First-principles data

Crystal, Symmetry, System, Method, Remark, Result
Ba2NH (11-20) surface, P-3m1, 5.8 Å film, MS1, -, specific surface energy 0.55 J/m²
ordered In4.5Ga0.5Sn, P4/mmm, "neutral interstitial Ga (Ga_{i}), 24-atom cell, from the pure elements", vdW-DF-cx, doubtful: it includes the strain energy of another functional's geometry, formation energy E_f 0.65 eV
Pd2AgSb, Fm-3m, "(110) surface, 11.4 Å film", AM05, -, DOS within ~0.2 eV of E_F 0.517 states/eV per atom
VPtGa, I4mm, "(110) surface, 5.9 Å film", HSEsol, doubtful: it includes the strain energy of another functional's geometry, specific surface energy 2.10 J/m²